Simulation summary

Task: estimate the RPBE//r2SCAN+rVV10 result for the reaction H* + H* → H2(g) (recombinative desorption; both atoms leave one Ge atom) with both atoms from the first of two neighbouring top atoms that aren't dimerised (GeH-H and GeH-H) on H-covered Si(001)-2×1, with its top three layers of Ge (2.36 nm² cell) (remark: not checked against measurements).
Answer: reaction energy (to the separated products) 0.34 eV and reaction energy (to the adsorbed products, before desorption) 0.84 eV

Task: estimate the optB88-vdW//rev-vdW-DF2 result for the reaction CH* + O* → OH* + C* on Mo(111) (remark: not checked against measurements).
Answer: reaction energy (each species adsorbed separately) 0.63 eV

Task: estimate the rev-vdW-DF2//r2SCAN+rVV10 result for the reaction [C5H7O2]* + Ru(C6H6)(chd) → [C5H7O2]Ru(C6H6)* + chd (Ru(C6H6)(chd) = (benzene)(1,3-cyclohexadiene)ruthenium) at a full inhibitor layer of acetylacetone (enol) (bound by Hacac + NH2* → C5H7O2* + NH3; 3.4 per nm²), less one molecule per cell, on amorphous Si$_3$N$_4$ film surface with NH$_2$ and NH site densities of 4.3 and 4.3 nm⁻², respectively (cell footprint 1.16 nm²) (remark: not checked against measurements; its edge-sharing tetrahedra may be unusually reactive; one patch of a glass that a learned potential made; the slab has a lower form).
Answer: reaction energy (from the separated reactants to the separated products) 1.38 eV

Q: What does rev-vdW-DF2 give for Mo(NH$_3$)Cl$_2$* dissociation to MoCl$_2$* + NH$_3$* on β-Mo$_2$N(001) (Mo/N termination) (remark: this method puts whole depositions too far uphill; the program warned about an electronic state)?
A: The reaction energy (each species adsorbed separately) is -0.01 eV.

Task: estimate the r2SCAN+rVV10 result for the reaction NH2* + BuSH → SBu* + NH3 (BuSH = butanethiol) on AlN(0001) surface terminated by NH$_2$ on three quarters of the top Al and by NH$_3$ on the remaining quarter (cell footprint 1.00 nm²) (remark: not checked against measurements; the polar slab has an unscreened field).
Answer: reaction energy (from the separated reactants to the adsorbed products) -0.04 eV, reaction energy (from the separated reactants to the separated products) 0.23 eV and desorption energy of the gaseous product 0.27 eV

Q: What does RPBE//rev-vdW-DF2 give for the surface reaction cyclo[CH(SiCl$_3$)CHCHCHCH]* → cyclo[CH(SiCl$_2$)CHCHCHCH]* + Cl* over the Si-terminated (111) plane of NiSi$_2$ (remark: not checked against measurements)?
A: The reaction energy (each species adsorbed separately) is -0.46 eV.

Task: estimate the optB88-vdW//rev-vdW-DF2 result for CH$_3$CH(CH)OH* → CH$_3$CH(C)OH* + H* on Co(0001) (remark: not checked against measurements).
Answer: reaction energy (each species adsorbed separately) -0.36 eV

Q: What does r2SCAN+rVV10//rev-vdW-DF2 give for the surface reaction CH$_3$NCH(ads) + O(ads) → CH$_3$NC(ads) + OH(ads) on Cu(111) (remark: not checked against measurements)?
A: The reaction energy (each species adsorbed separately) is -0.46 eV.

Q: What does optB88-vdW//rev-vdW-DF2 give for RuO$_3$* → RuO$_2$* + O* on Ru(10$\bar{1}$1) (remark: this method puts whole depositions too far uphill)?
A: The reaction energy (each species adsorbed separately) is -1.31 eV.

Task: estimate the r2SCAN+rVV10 result for the reaction H* + H* → H2(g) (recombinative desorption) at an adatom and the nearest rest atom (Ge-H and Ge-H) on otherwise clean Ge(111)-2x2 adatom structure (cell cross-section 1.66 nm² parallel to the surface) (remark: not checked against measurements; other bonds change too).
Answer: reaction energy (to the separated products) 0.56 eV, reaction energy (to the adsorbed products, before desorption) 0.53 eV and desorption energy of the gaseous product 0.03 eV

Task: estimate the optB88-vdW//rev-vdW-DF2 result for the reaction SiCHCH2* → CH2CH* + Si* on Al-terminated θ-CuAl2(001) (remark: not checked against measurements).
Answer: reaction energy (each species adsorbed separately) -0.84 eV

Task: estimate the optB88-vdW//rev-vdW-DF2 result for Cl* + SiH$_4$* → HCl* + SiH$_3$* on Si-terminated NbSi$_2$(10$\bar{1}$2) (remark: not checked against measurements).
Answer: reaction energy (each species adsorbed separately) 1.04 eV

Q: What does optB88-vdW//rev-vdW-DF2 give for the reaction Ir(acac)* + O* → Ir* + CH3C(O)2CHC(CH3)O* on Ir(211) (acac: acetylacetonate) (remark: this method puts whole depositions too far uphill)?
A: The reaction energy (each species adsorbed separately) is 1.04 eV.

Q: What does rev-vdW-DF2 give for dissociation of adsorbed SiH$_3$Cl into SiH$_2$Cl* and H* on Si-terminated TaSi$_2$(10$\bar{1}$2) (remark: not checked against measurements)?
A: The reaction energy (each species adsorbed separately) is -0.41 eV.

Task: estimate the RPBE//rev-vdW-DF2 result for the reaction Rh(CH2CHCH2)(CH2CHCH)* → Rh(CH2CHCH2)* + CH2CHCH* on Si-terminated MnP-type RhSi(011) (axes b < a < c) (remark: this method puts whole depositions too far uphill).
Answer: reaction energy (each species adsorbed separately) -0.56 eV

Q: What does rev-vdW-DF2 give for the reaction Ti(N(CH3)2)2(NH2)* + H* → Ti(N(CH3)2)(NH2)* + HN(CH3)2* on N/Ti-terminated TiN(100) (remark: this method puts whole depositions too far uphill)?
A: The reaction energy (each species adsorbed separately) is 0.20 eV.